Computed values

PBEsol predicts that LuFeC (P42/mmc) has a net magnetization of 0.0 μ_B/atom.